First-principles data

Formula	Symmetry	Theory	a-axis lattice constant [angstrom]	b [angstrom]	D_calc [g/cm³]	Mean NN distance [angstrom]	Conventional unit cell angle β [°]
monoclinic HgBr₃	C2	GGA-PBEsol	12.11	6.278	5.098	2.594	122.7